DFT results

compound, symmetry, case, theory, remark, result
N3 O1 Y8, C222, -, r2SCAN, -, electronic density of states near the Fermi level (within about 0.4 eV) 0.765 states/eV per atom; ΔH_mix relative to Y2O (I41/amd) and Y2N (I41/amd) -12.73 meV/atom
γ-Nb4N3, I4/mmm, "Mg replacing Nb (5-fold site), 12.5% Mg doping", r2SCAN, -, unit-cell edge length a 4.386 Å; unit cell dimension c 8.596 Å; mean dopant-site bond length (CN = 5) 2.156 Å; atomic volume change ΔΩ/Ω_0 -0.661 %
Au2 Nb1, P6/mmm, "(10-10) face, slab thickness = 12.0 Å", TASK, -, work function 5.04 eV
Ca2 Se3 Si1 Te1, Amm2, -, PET-OMat-S (machine-learned potential), -, ΔH_f -1.08 eV per atom
S6 Se2 Sn3 Ti1, C2, -, RS-DDH, -, computed widest DOS gap near the Fermi level E_F 0.906 eV; computed energy separation between the highest filled and lowest empty states 0.906 eV
Ag1 Ba1 F1 Te1, P4/nmm, "Mn replacing Ag, 1-in-8 replacement", WC, -, net spin magnetization integrated over the cell 4.075 μB; maximum atom-resolved spin moment 3.886 μB
ordered V3Sn0.5Ge0.5, Pm-3, "Ga replacing Sn, 1-in-4 replacement", MACE-MPA-0 (machine-learned potential), -, ΔE_sub -0.81 eV
Cd2 Mg2 Te5 Zn1, Cm, "As replacing Te (site 1 of 5), 1-in-15 replacement", LDA, doubtful: it includes the strain energy of another functional's geometry, ΔE_sub 1.66 eV
Sr6Rh2Ag, P-31m, "(10-11) surface, 9.5 Å film", HSE06, -, electronic density of states near the Fermi level (within about 0.2 eV) 0.505 states/eV per atom
Pt1 S1 Se2 Y4, P2/m, "Hf replacing Y (next to 2 Pt, 1 S and 3 Se), 1-in-16 replacement", HSE06, -, electronic density of states near the Fermi level (within about 0.4 eV) 0.423 states/eV per atom
In1 Sc1 Zr1, P63/mmc, -, PBEsol, -, frequency of the lowest Γ-point optical mode (negative values denote imaginary frequencies) 58.55 1/cm
Bi1 Ga1 Ge2, -, "(110)-oriented film, film thickness ~8 Å", PBEsol, -, electronic density of states near the Fermi level (within about 0.2 eV) 0.221 states/eV per atom
Pt1 Pu1, Cmcm, "neutral Pu-on-Pt antisite, supercell of 24 atoms, under platinum-rich conditions", LDA, doubtful: it includes the strain energy of another functional's geometry, E_form 3.76 eV
Co3 Mn1 Se4, P-43m, -, PBEsol, -, unit-cell edge length a 5.192 Å
Ag1 Cu3, P4/mmm, "(110) face, slab thickness = 11.4 Å", HSE03, -, work function 4.21 eV
F6 Fe1 Nb1, Fm-3m, "neutral Nb vacancy, simulation box of 32 atoms", r2SCAN, "doubtful: the run may have ended in a false, metastable or unconverged electronic or spin state", electronic density of states near the Fermi level (within about 0.4 eV) 0.273 states/eV per atom; electron spin polarization in an energy window around E_F -99.47 %
Ca2NbN3, Cmc21, "C substituting for N (5-fold site), 8.33% C", r2SCANh, -, computed widest DOS gap near the Fermi level E_F 1.649 eV; computed energy separation between the highest filled and lowest empty states 1.489 eV; net spin magnetization integrated over the cell 1 μB; maximum atom-resolved spin moment 0.485 μB
Al1 Nb1 Ni2, P4/mmm, "(110) face, slab thickness = 9.8 Å", optB88-vdW, -, electronic density of states near the Fermi level (within about 0.2 eV) 0.676 states/eV per atom
Li1 O3 Ru1, Pnma, "(001) face, slab thickness = 5.0 Å", r2SCAN, -, work function 5.27 eV
Cu3 Sc1 Y2, P4/mmm, "(101) face, slab thickness = 9.6 Å", PBEsol, -, surface energy per unit area 1.60 J m-2
Ba1 Bi2 Li2 Sr1 Te6, Pm, -, HSE03, doubtful: it includes the strain energy of another functional's geometry, ΔH_mix relative to BaLiBiTe3 (P21/m) and SrLiBiTe3 (P21/m) 2.438 meV/atom
Cr1 F4 Na2, P21/c, "(010) face, slab thickness = 9.4 Å", r2SCAN, -, maximum atom-resolved spin moment 3.259 μB
Cu12 Ni1 Pt3, Im-3m, -, PBEsol, -, ΔH_f -0.09 eV per atom
Ag6Al, R-3, "(0001) surface, 9.3 Å film", LDA, -, electronic density of states near the Fermi level (within about 0.2 eV) 0.308 states/eV per atom
As2 Ba1 Ir2, I4/mmm, "(100) face, slab thickness = 6.1 Å", r2SCAN, -, electronic density of states near the Fermi level (within about 0.2 eV) 0.454 states/eV per atom
MgSiPAs, Cc, "(010) surface, 8.3 Å film", SCAN, -, electron affinity 4.26 eV
B4 Fe7 Ni1, Amm2, "neutral B vacancy, supercell size: 36 atoms, reference: pure elements", SevenNet-0 (machine-learned potential), -, E_form 1.33 eV
Ag1 Ga2 Pt2, P4/mbm, -, HSE06, doubtful: it includes the strain energy of another functional's geometry, ΔH_f -0.63 eV per atom
Be1 K4 P2, R-3m, "(11-20) face, slab thickness = 13.8 Å", r2SCAN+D3(BJ)-ATM, -, computed band-gap energy 0.88 eV
M-YNbO4, -, "Se replacing Nb, 1-in-4 replacement", HSE06, -, ΔE_sub 8.93 eV
Pd8 Rh1, I4/mmm, "neutral Rh-on-Pd antisite (next to 10 Pd and 2 Rh), simulation box of 27 atoms", PBEsol, -, electronic density of states near the Fermi level (within about 0.4 eV) 1.750 states/eV per atom
As2 Ba1 O6, C2/c, "P replacing As (6-fold site), 1-in-8 replacement", vdW-DF-C09, doubtful: it includes the strain energy of another functional's geometry, ΔE_sub -2.86 eV